Simulation summary

Formula, Symmetry, Case, Functional, Defect formation energy [eV]
Al6CuAgNi2, "P3m1, #156", "neutral aluminum vacancy (VAl) (next to 1 Ag, 6 Al and 4 Ni), 40-atom supercell, elemental reference states", SOGGA, 2.26
ordered MoS1.5Te0.5, "P-3m1, #164", "neutral tellurium antisite on the sulfur site (TeS) (site 2 of 3), 36-atom supercell, elemental reference states", rev-vdW-DF2, 1.16